Computed values

r2SCAN+rVV10 gives a slab model of the antipolar orthorhombic Pbca ZrO2 (001) surface (free-standing, 6 cation layers) (Sr one cation layer below the outermost, 1 Sr-for-Zr substitution and 1 missing O per 53 Å² cell, nothing adsorbed, axes of the 10.1 × 5.3 × 5.1 Å cell) (remark: not checked against measurements; includes a lasting rearrangement of the host) a mean change on doping in the bond vectors of cation layer 1, counted from the face near the dopants of 0.82 angstrom, a mean change on doping in the bond vectors of cation layer 2, counted from the face near the dopants of 0.78 angstrom, a mean change on doping in the bond vectors of cation layer 3, counted from the face near the dopants of 0.34 angstrom, a mean change on doping in the bond vectors of cation layer 4, counted from the face near the dopants of 0.06 angstrom, a mean change on doping in the bond vectors of cation layer 5, counted from the face near the dopants of 0.03 angstrom and a mean change on doping in the bond vectors of cation layer 6, counted from the face near the dopants of 0.02 angstrom.